C6CoCs2LiN6 (Fm-3m) was studied in HSE06 hybrid DFT, where its computed band-gap energy equals 6.74 eV. Within DFT (PBEsol), CoPb2 (Fddd) is found to have a computed band-gap energy of 0.00 eV.